Ba2ZnSb2 (space group No. 72) was studied in HSEsol, where its formation energy equals -1.0 eV per atom.
Within r2SCAN, Gd3TaO7 (space group No. 63) is found to have a formation energy of -3.6 eV per atom.
Within r2SCAN, Pr2Ir2Ga (space group C2/c) is found to have a formation energy of -0.8 eV per atom.
Rb6Si2O7 (space group P21/c) was studied in r2SCAN, where its formation energy equals -2.3 eV per atom.
AgIr(SO4)2 (space group No. 12) was studied in r2SCAN+rVV10, where its formation energy equals -1.1 eV per atom.
Within r2SCAN+rVV10, Sn2O3 (space group R-3) is found to have a formation energy of -1.7 eV per atom.
Within r2SCAN+U, Y2V3O9 (space group No. 4) is found to have a formation energy of -3.0 eV per atom.
LaVO3 (space group Pnma) was studied in r2SCAN+U, where its formation energy equals -3.3 eV per atom.
Within r2SCAN, Pr2Pd3P4 (space group No. 115) is found to have a formation energy of -1.1 eV per atom.
Within r2SCAN+rVV10, Ca4Bi2O (space group I4/mmm) is found to have a formation energy of -1.8 eV per atom.
Ge3Te4 (space group No. 166) was studied in r2SCAN+D4, where its formation energy equals 0.0 eV per atom.
Zr2MoIn (space group Fm-3m) was studied in r2SCAN, where its formation energy equals -0.2 eV per atom.
Within r2SCAN, Nb3Ir (space group Pm-3n) is found to have a formation energy of -0.5 eV per atom.
KNaSe3 (space group Cmc21) was studied in r2SCAN, where its formation energy equals -0.9 eV per atom.
LiCaI3 (space group No. 148) was studied in r2SCAN+rVV10, where its formation energy equals -1.6 eV per atom.
Within r2SCAN, Ag2SiS3 (space group No. 36) is found to have a formation energy of -0.5 eV per atom.
yttrium scandate (space group No. 62) was studied in r2SCAN, where its formation energy equals -3.9 eV per atom.
Within r2SCAN, NaCl-type barium oxide is found to have a formation energy of -2.8 eV per atom. Experiment gives BaO (Fm-3m) a formation enthalpy of -133.4 kcal/mol (rock-salt, 298 K).
Within r2SCAN+U, K2MnO3 (space group No. 63) is found to have a formation energy of -1.8 eV per atom.
Within r2SCAN, Zn2TiON2 (space group No. 4) is found to have a formation energy of -1.3 eV per atom.
Within r2SCAN+rVV10, InAsTe3 (space group Cm) is found to have a formation energy of -0.2 eV per atom.
Within r2SCAN, YTi4N6 (space group No. 5) is found to have a formation energy of -1.7 eV per atom.
Within HSE06, R-Nb2O5 (space group C2/m) is found to have a formation energy of -2.8 eV per atom. Measurements on Nb2O5 (phase not stated) find a formation enthalpy of -455.2 kcal/mol (298 K, combustion calorimetry).
Within r2SCAN, lutetium niobate (space group No. 123) is found to have a formation energy of -3.2 eV per atom.